DFT results

Formula & Case & Functional & Remark & Result \\
\hline
free-standing ZrO$_{2}$ slab (parent phase: monoclinic P21/c, orientation: (011), cation layers: 8) & biaxially strained by +1.5%, no adsorbates & HSE06 on r²SCAN+rVV10 geometries & not checked against measurements; the k-mesh can miss a band edge & ionisation energy (mean of both faces) 6.88 eV; electron affinity (mean of both faces) 1.77 eV; theoretical band gap (counting any surface states) 5.11 eV \\
slab model of the orthorhombic Pbcn Hf$_{0.5}$Zr$_{0.5}$O$_{2}$ (100) surface (free-standing, 6 cation layers) & indexed on a 4.9 × 5.7 × 5.2 Å cell, Hf and Zr in alternate planes, in-plane lattice relaxed, with areas as cut, bare & r²SCAN+rVV10 & not checked against measurements; the k-mesh can miss a band edge & ionisation energy (mean of both faces) 7.77 eV; electron affinity (mean of both faces) 3.10 eV; theoretical band gap (counting any surface states) 4.67 eV \\
a free-standing (101) film of 8 cation layers cut from polar orthorhombic (Pca21) HfO2 & polar axis c, with 1 × (O replaced by NH) on each face per 36 Å² cell & r²SCAN+rVV10 & not checked against measurements; it may have no barrier to the lower form; sensitive to the arrangement of H; only metastable; the k-mesh can miss a band edge & ionisation energy (polarization's positive face) 4.37 eV; ionisation energy (polarization's negative face) 6.23 eV; electron affinity (polarization's positive face) 1.66 eV; electron affinity (polarization's negative face) 3.52 eV; theoretical band gap (counting any surface states) 2.71 eV \\
freestanding rutile-type TiO$_{2}$ (P42/mnm) nanosheet with (100) faces and a thickness of 6 cation layers & clean slab with optimized in-plane lattice vectors, areas as cleaved & r²SCAN+rVV10 & not checked against measurements; the k-mesh can miss a band edge & ionisation energy (mean of both faces) 7.99 eV; electron affinity (mean of both faces) 5.39 eV; theoretical band gap (counting any surface states) 2.59 eV \\
free-standing HfO$_{2}$ slab (parent phase: monoclinic P21/c, orientation: (-111), cation layers: 6) & bare, defects per 44 Å²: 2 Dy on Hf and 1 V_O, dopant position: cation layer 1 (surface) & r²SCAN+rVV10 & not checked against measurements; the k-mesh can miss a band edge; 4f levels left out & ionisation energy (face near the dopants) 5.75 eV; ionisation energy (far face) 6.84 eV; electron affinity (face near the dopants) 1.76 eV; electron affinity (far face) 2.85 eV; theoretical band gap (counting any surface states) 3.99 eV \\
free-standing rock-salt (Fm-3m) MgO(100) slab with 9 cation layers & adsorbate-free & one-shot HSE06 on r²SCAN+rVV10 orbitals and geometries & not checked against measurements; the k-mesh can miss a band edge & ionisation energy (mean of both faces) 6.26 eV; electron affinity (mean of both faces) 1.15 eV; theoretical band gap (counting any surface states) 5.11 eV \\